Q: What does r2SCAN+rVV10 give for a P42/mnm GeO2 (100)/Fm-3m ScN (100) stack?
A: The work of separation is 0.67 J/m², the shortest distance across is 2.25 Å and the interface dipole is 2.39 eV.